First-principles data

- cubic ordered Li$_2$Zn$_{0.5}$Cd$_{0.5}$Cl$_4$ (F$\bar{4}$3m, #216): GGA-PBEsol CBM effective mass 0.40 m0
- cubic Tl$_6$NbAsSe$_8$ (P$\bar{4}$3m, #215): GGA-PBE CBM effective mass 0.38 m0
- 2H-SnS$_2$: LDA (VWN) CBM effective mass 0.36 m0
- orthorhombic ordered Sc$_{0.5}$In$_{0.5}$N (Pmmn, #59): GGA-PBEsol CBM effective mass 0.81 m0
- tetragonal Na$_2$PtH$_4$ (I4/mmm, #139): GGA-PBEsol CBM effective mass 0.55 m0
- rhombohedral BiSbSe$_2$S (R3m, #160): DFT-LDA CBM effective mass 0.34 m0
- cubic ordered Rb$_{0.75}$Na$_{0.25}$MgF$_3$ (Im$\bar{3}$m, #229): vdW-DF-cx CBM effective mass 0.50 m0
- orthorhombic ordered Cs$_{0.5}$K$_{0.5}$AgO (Immm, #71): WC CBM effective mass 0.48 m0